r2SCAN ΔSCF predicts that interstitial H complexed with a Cd vacancy in zinc-blende CdTe (space group F4̄3m) (charge +1, atom: Cd with 3 Te at 2.75 to 2.77 Å, 5.1 Å from the defect) (remark: such values missed their lab check, which had only other elements) has a binding-energy shift of the Cd 3d photoemission peak from its position in the defect-free material of 0.66 eV, a Cd 3d BE shift due to initial-state effects, relative to the perfect lattice of 0.60 eV and a core-hole screening component of the cadmium 3d XPS chemical shift vs. the defect-free crystal of 0.06 eV.
HSE06 ΔSCF on r2SCAN geometries gives interstitial Li complexed with a Cd dopant on a Ga site in wurtzite GaN (charge 0, atom: Cd with 4 N at 2.13 to 2.25 Å and 1 Li at 2.40 Å, part of the defect) (remark: such values missed their lab check, which had only other elements) a Cd 3d core-level shift with respect to Cd_Ga in the -1 charge state of 0.73 eV.